DFT results

Mg$_{2}$CdZnO$_{4}$ (#123) (at 3 GPa) was studied in GGA-PBEsol, where its wavenumber of the lowest-lying optical phonon at the Brillouin zone centre (negative if imaginary) equals 111.5 cm⁻¹.
LuPdGe (#186) was studied in PET-MAD-S 1.6 (machine-learned potential), where its wavenumber of the lowest-lying optical phonon at the Brillouin zone centre (negative if imaginary) equals 86.23 cm⁻¹.
Within GGA-PBEsol, tetragonal silver tetraiodomercurate (-1.2% biaxial strain parallel to (001)) is found to have a wavenumber of the lowest-lying optical phonon at the Brillouin zone centre (negative if imaginary) of 28.22 cm⁻¹.
ScInN$_{2}$ (#123) (ε_[001] = +2%, uniaxial) was studied in SevenNet-0 (machine-learned potential), where its wavenumber of the lowest-lying optical phonon at the Brillouin zone centre (negative if imaginary) equals 153.4 cm⁻¹.
Within PET-MAD-S 1.6 (machine-learned potential), SnGeO$_{4}$ (#14) (+0.8% biaxial strain parallel to (001)) is found to have a wavenumber of the lowest-lying optical phonon at the Brillouin zone centre (negative if imaginary) of 75.01 cm⁻¹.
Within GGA-PBE, Zr6TiTe2 (P-62m) is found to have a wavenumber of the lowest-lying optical phonon at the Brillouin zone centre (negative if imaginary) of 80.75 cm⁻¹.
Within MACE-MPA-0 (machine-learned potential), HfGeSiO$_{6}$ (#3) is found to have a wavenumber of the lowest-lying optical phonon at the Brillouin zone centre (negative if imaginary) of -73.78 cm⁻¹.
Ga$_{3}$PAs$_{2}$ (#44) was studied in GGA-PBE, where its wavenumber of the lowest-lying optical phonon at the Brillouin zone centre (negative if imaginary) equals 77.15 cm⁻¹.
cadmium tin phosphide (CdSnP$_{2}$) (#122) (constrained to the ZnSnP$_{2}$ lattice) was studied in MACE-MPA-0 (machine-learned potential), where its wavenumber of the lowest-lying optical phonon at the Brillouin zone centre (negative if imaginary) equals 23.41 cm⁻¹.
Within PET-OMat-S (machine-learned potential), MnFeNi$_{6}$ (#123) is found to have a wavenumber of the lowest-lying optical phonon at the Brillouin zone centre (negative if imaginary) of 88.79 cm⁻¹.
Within PET-OMat-S+D3(BJ) (machine-learned potential), GaB$_{3}$N$_{3}$P (#25) is found to have a wavenumber of the lowest-lying optical phonon at the Brillouin zone centre (negative if imaginary) of 26.33 cm⁻¹.
Bi$_{4}$PO$_{4}$Br (#12) was studied in MACE-MPA-0 (machine-learned potential), where its wavenumber of the lowest-lying optical phonon at the Brillouin zone centre (negative if imaginary) equals -57.12 cm⁻¹.
Within r²SCAN, antiperovskite Sr$_{3}$NSb (#221) is found to have a wavenumber of the lowest-lying optical phonon at the Brillouin zone centre (negative if imaginary) of 78.38 cm⁻¹.
K$_{5}$RbS$_{6}$ (#38) was studied in PET-OMAD-S (machine-learned potential), where its wavenumber of the lowest-lying optical phonon at the Brillouin zone centre (negative if imaginary) equals 70.90 cm⁻¹.
antimony telluride (Sb$_{2}$Te$_{3}$) (#166) (at 8 GPa) was studied in PBE+D3(BJ), where its wavenumber of the lowest-lying optical phonon at the Brillouin zone centre (negative if imaginary) equals 67.93 cm⁻¹.
In$_{2}$HfTiSi$_{2}$ (#164) was studied in SevenNet-0 (machine-learned potential), where its wavenumber of the lowest-lying optical phonon at the Brillouin zone centre (negative if imaginary) equals 18.11 cm⁻¹.
Within r²SCAN, Cr2In (I4/mmm) is found to have a wavenumber of the lowest-lying optical phonon at the Brillouin zone centre (negative if imaginary) of 163.5 cm⁻¹.
Within PET-OMAD-S (machine-learned potential), Al$_{2}$PSb (#160) (-1.5% (10$\bar{1}$0) biaxial strain, out-of-plane dimension fixed) is found to have a wavenumber of the lowest-lying optical phonon at the Brillouin zone centre (negative if imaginary) of 63.57 cm⁻¹.
YAgS$_{2}$O$_{8}$ (#38) was studied in MACE-MPA-0 (machine-learned potential), where its wavenumber of the lowest-lying optical phonon at the Brillouin zone centre (negative if imaginary) equals -37.21 cm⁻¹.
cubic perovskite cesium tin fluoride was studied in GGA-PBEsol, where its wavenumber of the lowest-lying optical phonon at the Brillouin zone centre (negative if imaginary) equals -180.1 cm⁻¹.
Within PET-OMAD-S (machine-learned potential), Lu (P63/mmc) is found to have a wavenumber of the lowest-lying optical phonon at the Brillouin zone centre (negative if imaginary) of 65.84 cm⁻¹.
chalcopyrite copper gallium diselenide (#122) (ε_[110] = +0.5%, uniaxial) was studied in GGA-PBEsol, where its wavenumber of the lowest-lying optical phonon at the Brillouin zone centre (negative if imaginary) equals 63.19 cm⁻¹.
rock salt lanthanum arsenide (-3% (001) biaxial strain, out-of-plane dimension fixed) was studied in GGA-PBEsol, where its wavenumber of the lowest-lying optical phonon at the Brillouin zone centre (negative if imaginary) equals 112.6 cm⁻¹.
Within PET-OMat-S+D3(BJ) (machine-learned potential), 2H ε-gallium selenide is found to have a wavenumber of the lowest-lying optical phonon at the Brillouin zone centre (negative if imaginary) of 19.30 cm⁻¹.